Calculations on InAgAuPd [No. 131] with hybrid DFT (HSE06) yield a computed electronic band gap of 0.00 eV.